DFT results

We ran DFT-r2SCAN on Co3Ni2ZnSi9 (C2) (middle pair) and found that its length of lattice vector a is 5.351 Å, its b-axis length is 26.86 Å, its c-axis lattice parameter is 5.353 Å and its d$_{min}$(Zn–Zn) is 3.778 Å. When Bi$_{2}$Sb$_{4}$Te$_{9}$ (P3m1, #156) is calculated with r2SCAN+D3(BJ), the length of lattice vector a is 4.317 Å and the c-axis lattice parameter is 31.21 Å.